[GGA-PBEsol] aluminum on the iridium sublattice at the asymmetric Σ75 boundary between (3 -4 0) and (2 -11 10) grains of CsCl-type IrAl misoriented by 52.2°, lowest arrangement found, 2.98 antisite atoms per nm² (remark: not checked against measurements; a lower structure may exist): average ΔE_seg per antisite with respect to substitution in bulk IrAl (negative values favor segregation) = -2.31 eV